First-principles data

r²SCAN+U gives Fr3UCl6 in P21/c an electrons per atom (filled shells, U 6d) of 1.7, an electrons per atom (filled shells, U 5f) of 3.2, a band centre from the valence band top (filled shells, U 5f) of -0.05 eV, an electrons per atom (filled shells, Cl 3p) of 5.6 and a band centre from the valence band top (filled shells, Cl 3p) of -3.96 eV.

r²SCAN+rVV10 gives Y5Ru2Te2 in Cmcm an electrons per atom (filled shells, Te 5p) of 4.6 and a band centre from the Fermi level (filled shells, Te 5p) of -3.88 eV.

r²SCAN+rVV10 predicts that HgBaCs<sub>2</sub>Sb<sub>2</sub> in Pmc2<sub>1</sub> has an electrons per atom (filled shells, Sb 5s) of 1.8, a band centre from the valence band top (filled shells, Sb 5s) of -8.48 eV, an electrons per atom (filled shells, Sb 5p) of 4.7 and a band centre from the valence band top (filled shells, Sb 5p) of -1.39 eV.

r²SCAN+rVV10 predicts that C<sub>9</sub>H<sub>12</sub>N<sub>2</sub>O<sub>4</sub> in Cc has an electrons per atom (filled shells, N 2p) of 3.6 and a band centre from the valence band top (filled shells, N 2p) of -6.17 eV.